Q: What does PBE give for CoZnO2 (P3m1) (spins alternating (0001) planes)?
A: The computed electronic band gap is 0.0 eV.

Q: What does PBE+D3(BJ) give for InBAsSb (R3m)?
A: The computed electronic band gap is 0.0 eV.

Q: What does LDA give for Li2H2PCl (Amm2)?
A: The computed electronic band gap is 0.0 eV.

Task: estimate the PBE0@PBE result for Ge2SbAsTe5 (P3m1) ((0001)-plane biaxial strain: -1%) (remark: doubtful: the step to a band edge, which was taken from another method's bands, may not hold here).
Answer: computed electronic band gap 0.8 eV

In experiments on unstrained SiO2 (α-quartz, P3121), the band gap is 8.9 eV.
Q: What does HSE06@PBE give for coesite (SiO2) (C2/c) ((001)-plane biaxial strain: +2.25%)?
A: The computed electronic band gap is 7.5 eV.

Task: estimate the HSE06@PBE result for GeSi5N8 (Pm) (+0.8% biaxial strain in the (010) plane).
Answer: computed electronic band gap 5.7 eV

Q: What does r2SCAN+D4 give for CsNO (Amm2)?
A: The computed electronic band gap is 0.0 eV.

When MnTe (NiAs type, P63/mmc) is measured, the optical gap is 1.3 eV (bulk, p-d transition).
Task: estimate the WC+SOC result for MnTe (Fm-3m) (remark: not the ground state).
Answer: computed electronic band gap 0.0 eV